Calculated properties

Mg2BaP2 (space group #139), Si at the P position, substitution level 1/18; PET-OMat-S (machine-learned potential); substitution energy 2.3 eV
Sc3ZnN2 (space group P63/mmc), Cd substituting for Zn, 1 in 8; HSE06; substitution energy -0.1 eV
BiZn2SbO6 (space group #148), F at the O position, substitution level 1/18; r²SCAN; substitution energy 0.3 eV
NbAsTe (space group C2/m), W substituting for Nb, 1 in 10; HSE06; substitution energy 2.3 eV